Calculated properties

thermal ALD of TiN on N/Ti-terminated TiN(100) from Ti(CH3)2Cp2, then H2, then NH3 (doses: 10 Pa for 2 s then 100 Pa for 10 s then 100 Pa for 10 s, with 5 s purges) was studied in a mean-field microkinetic model on r2SCAN+rVV10//rev-vdW-DF2 (worse than guessing on published processes) (remark: this model missed its lab check; the model lacks some of a nitride's states, so a lack of growth may be false; the model has no sink for the precursor's carbon, so any that stays limits growth; no growth of TiN; that may be false, as this functional puts deposition too far uphill), where its net N growth per cycle (100 °C) equals 0.00 atoms/nm², its net Ti growth per cycle (100 °C) equals 0.00 atoms/nm², its net N growth per cycle (300 °C) equals 0.11 atoms/nm² and its net Ti growth per cycle (300 °C) equals 0.11 atoms/nm².